Task: estimate the r2SCAN+rVV10 result for BaSnS$_3$ (Pnma, orthorhombic) (calculated at 600 K).
Answer: lattice component of thermal conductivity (κ$_l$) 1.4 W/mK, isotopically pure κ$_{ph}$ 1.4 W/mK, lattice thermal conductivity including grain-boundary scattering (100 nm grains) 1.2 W/mK, lattice thermal diffusivity 0.86 mm²/s, isochoric heat capacity per unit volume 1.66 MJ/(m³ K) and heat-capacity-weighted anharmonic linewidth-to-frequency ratio in percent 4.7

Q: What does r2SCAN give for Dy$_2$OS$_2$ (Pnma, orthorhombic) (calculated at 600 K)?
A: The lattice thermal conductivity along the a axis is 1.2 W/mK, the b-axis lattice thermal conductivity is 3.5 W/mK and the lattice thermal conductivity along [001] is 1.9 W/mK.

Q: What does r2SCAN give for La$_3$CoGaS$_7$ (P6$_3$, hexagonal) (calculated at 300 K)?
A: The lattice thermal conductivity along the a axis is 1.2 W/mK, the b-axis lattice thermal conductivity is 1.2 W/mK and the lattice thermal conductivity along [001] is 1.7 W/mK.

Q: What does r2SCAN+rVV10 give for CsBa$_2$SnS$_4$Cl (I4/mcm, tetragonal) (calculated at 300 K)?
A: The lattice component of thermal conductivity (κ$_l$) is 1.2 W/mK, the isotopically pure κ$_{ph}$ is 1.2 W/mK, the lattice thermal conductivity including grain-boundary scattering (100 nm grains) is 0.90 W/mK, the lattice thermal diffusivity is 0.88 mm²/s, the isochoric heat capacity per unit volume is 1.31 MJ/(m³ K) and the heat-capacity-weighted anharmonic linewidth-to-frequency ratio in percent is 3.2.

Task: estimate the r2SCAN result for CuGeAsS (R3m, rhombohedral) (calculated at 600 K).
Answer: lattice component of thermal conductivity (κ$_l$) 6.3 W/mK, isotopically pure κ$_{ph}$ 6.3 W/mK, lattice thermal conductivity including grain-boundary scattering (100 nm grains) 3.6 W/mK, lattice thermal diffusivity 3.1 mm²/s, isochoric heat capacity per unit volume 2.02 MJ/(m³ K) and heat-capacity-weighted anharmonic linewidth-to-frequency ratio in percent 3.5

Q: What does r2SCAN give for RbCdPO$_4$ (P2$_1$/m, monoclinic) (calculated at 300 K)?
A: The lattice component of thermal conductivity (κ$_l$) is 1.2 W/mK, the isotopically pure κ$_{ph}$ is 1.2 W/mK, the lattice thermal conductivity including grain-boundary scattering (100 nm grains) is 1.1 W/mK, the lattice thermal diffusivity is 0.62 mm²/s, the isochoric heat capacity per unit volume is 1.94 MJ/(m³ K) and the heat-capacity-weighted anharmonic linewidth-to-frequency ratio in percent is 6.8.

Task: estimate the r2SCAN result for minrecordite CaZn(CO$_3$)$_2$ (calculated at 300 K).
Answer: lattice component of thermal conductivity (κ$_l$) 4.3 W/mK, isotopically pure κ$_{ph}$ 4.3 W/mK, lattice thermal conductivity including grain-boundary scattering (100 nm grains) 3.4 W/mK, lattice thermal diffusivity 1.8 mm²/s, isochoric heat capacity per unit volume 2.45 MJ/(m³ K) and heat-capacity-weighted anharmonic linewidth-to-frequency ratio in percent 2.9

Q: What does r2SCAN+rVV10 give for LiHgPO4 (P-421m) (at 300 K)?
A: The lattice component of thermal conductivity (κ$_l$) is 4.4 W/mK, the isotopically pure κ$_{ph}$ is 4.4 W/mK, the lattice thermal conductivity including grain-boundary scattering (100 nm grains) is 3.2 W/mK, the lattice thermal diffusivity is 1.9 mm²/s, the isochoric heat capacity per unit volume is 2.36 MJ/(m³ K) and the heat-capacity-weighted anharmonic linewidth-to-frequency ratio in percent is 2.4.